{"formula": "ZnLi3", "sg": "Pm-3m", "xc": "HSEsol", "density of states within about 0.2 eV of the Fermi energy [states/eV per atom]": 0.356, "mean carrier speed at the Fermi energy [10⁵ m/s]": 8.895}
{"formula": "WNi6In", "sg": "P4/mmm, no. 123", "xc": "DFT-PBEsol", "density of states within about 0.2 eV of the Fermi energy [states/eV per atom]": 0.834, "isotropic shear modulus μ (Hill approximation) [GPa]": 91.47, "Hill-averaged Young's modulus [GPa]": 240.2, "C11 [GPa]": 306.8, "C12 [GPa]": 171.3, "C13 [GPa]": 170.2}
{"formula": "InGaPSb", "sg": "P3m1, no. 156", "case": "-3% biaxial strain in the (0001) plane", "xc": "DFT (LDA)", "density of states within about 0.2 eV of the Fermi energy [states/eV per atom]": 0.214, "mean carrier speed at the Fermi energy [10⁵ m/s]": 3.926}
{"formula": "HfPd", "sg": "P2_1/m, no. 11", "xc": "DFT-PBEsol", "remark": "doubtful: it relaxed to a cell whose proportions differ from the given one's by over 8%", "density of states within about 0.2 eV of the Fermi energy [states/eV per atom]": 0.668, "mean carrier speed at the Fermi energy [10⁵ m/s]": 2.895, "isotropically averaged Drude plasma energy [eV]": 3.480, "product of resistivity and electron mean free path, averaged over directions [10⁻¹⁶ Ω m²]": 16.24}
{"formula": "Ba2AuCu", "sg": "P4/mmm, no. 123", "xc": "DFT-PBEsol", "density of states within about 0.2 eV of the Fermi energy [states/eV per atom]": 0.879, "isotropic shear modulus μ (Hill approximation) [GPa]": 14.43, "Hill-averaged Young's modulus [GPa]": 37.72, "C11 [GPa]": 51.47, "C12 [GPa]": 23.50, "C13 [GPa]": 22.81}
{"formula": "AlScIrPt", "sg": "F-43m", "case": "on the lattice of MgScIrPt", "xc": "DFT-PBEsol", "density of states within about 0.2 eV of the Fermi energy [states/eV per atom]": 0.602, "mean carrier speed at the Fermi energy [10⁵ m/s]": 5.077, "isotropically averaged Drude plasma energy [eV]": 5.704, "product of resistivity and electron mean free path, averaged over directions [10⁻¹⁶ Ω m²]": 9.434}
{"formula": "K2SnNbO6", "sg": "Fm-3m", "xc": "DFT-r2SCAN", "density of states within about 0.2 eV of the Fermi energy [states/eV per atom]": 0.502}
{"formula": "CaGa3Al", "sg": "I4mm, no. 107", "case": "on the lattice of BaGa3Al", "xc": "DFT-PBEsol", "density of states within about 0.2 eV of the Fermi energy [states/eV per atom]": 0.304, "isotropically averaged Drude plasma energy [eV]": 5.263, "ħω_p,ab [eV]": 5.787, "c-axis unscreened plasma energy [eV]": 4.015, "product of resistivity and electron mean free path, averaged over directions [10⁻¹⁶ Ω m²]": 16.05, "ρ0λ within the basal plane [10⁻¹⁶ Ω m²]": 13.74}
{"formula": "W3Ti", "sg": "Pmm2, no. 25", "xc": "DFT-HSE06", "remark": "doubtful", "density of states within about 0.2 eV of the Fermi energy [states/eV per atom]": 0.633}
{"formula": "Sc2ZnAl", "sg": "P4/mmm, no. 123", "case": "+1% biaxial strain in the (110) plane", "xc": "SG4", "density of states within about 0.2 eV of the Fermi energy [states/eV per atom]": 0.634, "mean carrier speed at the Fermi energy [10⁵ m/s]": 3.517, "strain energy [meV/atom]": 2.050, "⟨σ∥⟩ (tension positive) [GPa]": 1.852}
{"formula": "AlWCN", "sg": "P3m1", "xc": "DFT-PBEsol", "density of states within about 0.2 eV of the Fermi energy [states/eV per atom]": 0.248, "mean carrier speed at the Fermi energy [10⁵ m/s]": 3.963, "isotropic shear modulus μ (Hill approximation) [GPa]": 68.29, "Hill-averaged Young's modulus [GPa]": 185.8, "C11 [GPa]": 354.9, "C12 [GPa]": 161.3}
{"formula": "Ag2InSnSb2", "sg": "R3m, no. 160", "case": "-0.75% uniaxial strain along [0001]", "xc": "DFT-PBEsol", "density of states within about 0.2 eV of the Fermi energy [states/eV per atom]": 0.416, "strain energy [meV/atom]": 0.013, "uniaxial stress (tension positive) [GPa]": -0.076}